Calculated properties

According to DD-PBE0 on HSE06 geometries, a missing titanium atom adjacent to a missing oxygen atom in antiferrodistortive TiSrO₃ (charge -1, spin 1/2, on the O site with 4 Sr and 2 Ti at a mean 2.49 Å, about C1 symmetry) (remark: this charge is never the stable one; some of the distortion may be the host's own) has a net spin on all the O atoms of 1.05 electrons, a net spin on all the Sr atoms of -0.01 electrons and a net spin on all the Ti atoms of -0.04 electrons.
At the r²SCAN on r²SCAN+rVV10 geometries level, an N atom (in C12H31AlN3; bonded to H, 2 C and Al; donating an H bond to O) of reacted Al(NEt2)3 (turned into C12H31AlN3 (with H from the slab, on O)) on (101) surface of α-cristobalite SiO₂ with a single-silanol density of 4.9 nm⁻² (coverage 0.61 per nm²) (remark: other products may be lower) shows a Bader charge of N (ground state) of -1.30 e, a Bader charge of N (with the core hole, counting its charge) of -1.27 e and an adsorbate's gain of Bader electrons with the core hole (which overstates the charge transfer) of 0.08.
According to r²SCAN on HSE06 geometries, carbon on the oxygen site adjacent to carbon on the oxygen site in monoclinic Ga₂O₃ (charge -1, spin 1/2, on the O site with 3 Ga at a mean 1.87 Å and the O site with 3 Ga at a mean 1.87 Å, about C2h symmetry, nucleus: Ga with 5 O at 1.96 to 2.25 Å and 1 C at 1.99 Å, 1.99 Å from the atom with the most spin, mean of 2 alike) has a quadrupole coupling eQVzz/h of ⁶⁹Ga of -48.2 MHz and a net spin on the atom (in its Voronoi cell) of 0.000 electrons.
According to LC-ωPBE-D3(BJ)/SMD//B3LYP-D4, the breaking of the Ge-Si bond in a cluster model of SiGe, GeH(SiH₃)₂-SiH₃, on reaction with HF₂⁻ in the aqueous phase (3 further explicit waters, etchant at 1 mol/L, direct path with no adduct) (remark: this method missed its lab check) has a Gibbs energy of the reactant complex relative to the separated reactants (25 °C) of 29.6 kJ/mol, a Gibbs energy of the transition state relative to the separated reactants (Si-F forms, Ge-F forms, Ge-Si breaks and H transfer, 25 °C) of 183.0 kJ/mol and a Gibbs energy of the product complex relative to the separated reactants (25 °C) of 42.3 kJ/mol.
At the optB88-vdW//rev-vdW-DF2 level, the dissociation AlH(Me-amd)* → AlH* + Me-amd* on the Ni(111) surface (Me-amd: N,N'-dimethylacetamidinate) (remark: the same calculation in rev-vdW-DF2 missed its lab check) shows an activation barrier from the adsorbed reactant of 0.39 eV.
At the harmonic transition-state theory on rev-vdW-DF2 level, HCl* dissociation into Cl* and H* on the Si-terminated (101̄1) surface of hexagonal MoSi₂ (remark: this method missed its lab check on barriers) shows a log10 of the forward rate constant in s⁻¹ (200 °C) of 10.1, a log10 of the forward rate constant in s⁻¹ (300 °C) of 10.4, a log10 of the forward rate constant in s⁻¹ (400 °C) of 10.5, a log10 of the backward rate constant in s⁻¹ (300 °C, per site at unit coverages) of -1.0 and a log10 of the reaction probability per collision from the gas (300 °C) of -1.5.
At the r2SCAN meta-GGA level, a Zn atom (bonded to 4 O; 3.98 Å from the defect) at an O vacancy holding one H (charge +1; as H on metal; the missing O was bonded to 1 In, 1 Ga and 1 Zn; nearest metals Ga at 1.6 Å, Zn at 2.0 Å, In at 2.4 Å, Zn at 3.5 Å and Zn at 3.7 Å) in In-Ga-Zn oxide (amorphous, 2:1:2 metal atomic ratio) (remark: such values missed their lab check; a learned potential made the glass) shows a quadrupole coupling C_Q of ⁶⁷Zn of -22.1 MHz and a field-gradient asymmetry η of 0.37.
At the CCSD(T)//ωB97X-D3(BJ) level, the gas-phase dissociative ionization e⁻ + AsEt3 → AsEt2⁺ + C2H5 + 2 e⁻ (remark: not checked against measurements) shows a thermochemical threshold energy at 0 K of 10.13 eV.
According to RPBE//r²SCAN+rVV10, a neutral As atom on Ge's site in clean Ge(001)-(2×1) under −3.0% biaxial strain (1.20 nm² cell) (remark: r2SCAN+rVV10 missed its lab check) has a segregation energy from the ninth atomic layer to the sixth atomic layer (negative if favourable) of -0.13 eV.
According to LDA + Kubo-Greenwood on PBEsol geometries, O randomly substituted for N in cubic ZrN (No. 225) (2.9 per 100 lattice sites, or 6% of the N sites, atoms at rest, averaged over directions) (remark: not checked against measurements) has a residual resistivity of 7.9 μΩ cm and a residual resistivity per defect concentration of 2.7 μΩ cm per % of sites.
According to ωB97M-V//ωB97X-D3(BJ), gaseous SiMe2(NMe2) (name: (dimethylamido)dimethylsilicon) has a root-mean-square radius of the orbital emptied by vertical ionization of 1.9 Å.
According to r²SCAN-D4//ωB97X-D3(BJ), gaseous GaMe2(NiPr2) (name: (diisopropylamido)dimethylgallium) (remark: not checked against measurements; the ion is at best metastable) has an adiabatic electron affinity of -0.07 eV and an anion vertical detachment energy of 0.66 eV.
At the CCSD(T)//PBE0-D3(BJ) level, the gas-phase reaction AsCl2(NHtBu) → AsCl2 + NHtBu (remark: not checked against measurements) shows a bond dissociation enthalpy at 298 K of 276.2 kJ/mol.
According to r²SCAN+rVV10//rev-vdW-DF2, the process Hf(NH₂)Br(a) → Hf(HBr)(NH)(a) at the Hf/N-terminated HfN(100) surface (remark: the same calculation in rev-vdW-DF2 missed its lab check; the program warned about an electronic state; probably too high; only an estimate, as no saddle converged) has an activation barrier from the adsorbed reactant of 3.18 eV.
According to DFT (PBEsol), interstitial Li in zinc-blende BP (F-43m) (charge +1) has a distance from Li to B (the 4 nearest B) of 2.01 Å, a stretching force constant between Li and B (the 4 nearest B) of 4.2 eV/Å², a distance from Li to P (the 6 nearest P) of 2.31 Å and a stretching force constant between Li and P (the 6 nearest P) of 3.2 eV/Å².
According to rev-vdW-DF2, Al substituting for Mo in free-standing monolayer 2H-MoTe₂ (remark: such values missed their lab check) has a transition level above valence band (-1/-2) of 1.23 eV, a transition level below conduction band (-1/-2) of -0.12 eV and a transition level relative to the vacuum level (-1/-2) of -3.85 eV.
According to PBE0-D3(BJ)/SMD//B3LYP-D4 with no outer waters and a literature proton hydration energy, the aqueous equilibrium [WO2(HPO4)(OH)(H2O)2]⁻ ⇌ [WO2(HPO4)(OH)2(H2O)]²⁻ + H⁺ (ligand, in any protonation state: phosphate) (remark: the same calculation in ωB97M-V/SMD missed its lab check; the method's mean absolute error on like measurements is 4.1 log units) has a pKa at 25 °C of 5.9.
At the HSE06 (partly with r²SCAN force constants) + T-matrix and Boltzmann transport level, the nickel interstitial in wurtzite GaN (No. 186) (charge +2, 2 unpaired electrons, no free-carrier scattering, 1e20 defects/cm³, averaged over directions) (remark: the same calculation in r2SCAN missed its lab check on dopants that give free carriers; the defect's scattering is probably a little low; leaves out scattering by the defect's spin or reorientation) shows a lattice thermal conductivity at 300 K (free paths limited by boundaries to 20 nm) of 14.8 W/(m K), a lattice thermal conductivity at 300 K (free paths limited by boundaries to 100 nm) of 30.6 W/(m K) and a lattice thermal conductivity at 300 K (free paths limited by boundaries to 1000 nm) of 62.0 W/(m K).
At the ωB97X-D3(BJ) level, the reactant-side complex (gas-phase ligand exchange, MoO₂Br₂ + BH₃ → MoH(O)₂Br + BH₂Br) (singlet) shows a Mo-Br distance (bond that the reaction breaks) of 2.43 Å, a Mo-Br Mayer bond order (bond that the reaction breaks) of 1.09, a B-H distance (bond that the reaction breaks) of 1.39 Å, a B-H Mayer bond order (bond that the reaction breaks) of 0.41, a Mo-H distance (bond that the reaction forms) of 1.80 Å and a Mo-H Mayer bond order (bond that the reaction forms) of 0.53.
According to RPBE//r²SCAN+rVV10, the reaction C2H5* → H* + C2H4(g) (β-hydride elimination; the group's β H atom goes to the C atom that bore the alkyl) at two neighbouring top atoms (C-C2H5 and C-H) on otherwise H-saturated 4H-SiC(0001̄) (0.98 nm² cell) (remark: not checked against measurements; a lower path may exist) has an activation barrier of 3.74 eV and a reverse barrier (from the adsorbed products) of 3.46 eV.
According to rev-vdW-DF2, the surface reaction Ti(NH₃)F_ads → TiF_ads + NH₃_ads at the N/Ti-terminated (100) surface of TiN (remark: this method puts whole depositions too far uphill) has a reaction energy (each species adsorbed separately) of 0.33 eV.
At the rev-vdW-DF2 level, the surface step RuH₂(PF₃)₂(ads) → RuH₂(PF₃)(ads) + PF₃(ads) on CsCl-structured RuSi(110) with mixed Ru/Si termination (remark: this method puts whole depositions too far uphill) shows a reaction energy (each species adsorbed separately) of 0.00 eV.
At the r²SCAN+rVV10 level, the reaction [O]* + Mo(CO)6 → [O]Mo(CO)5* + CO at a full inhibitor layer of CF3COOH (bound by CF3COOH → C2OF3* + O* + ½ H2; 3.9 per nm²) on bare Mo(110) (1.54 nm² cell) shows a reacting Mo-O distance at the transition state of 3.87 Å and a reacting Mo-C distance at the transition state of 3.03 Å.
At the B3LYP-D4/C-PCM with 12 explicit outer waters level, aqueous [Ge(C6H4O2)(OH)2(H2O)] (trigonal bipyramidal, singlet, ligand bound by 2 phenolic O; ligand, in any protonation state: catecholate) shows a mean bond length from Ge to the ligand's phenolic O of 1.877 Å, a mean bond length from Ge to hydroxide of 1.790 Å, a mean bond length from Ge to water of 1.976 Å, a number of hydrogen bonds donated to the outer waters of 4 and a number of hydrogen bonds accepted from the outer waters of 5.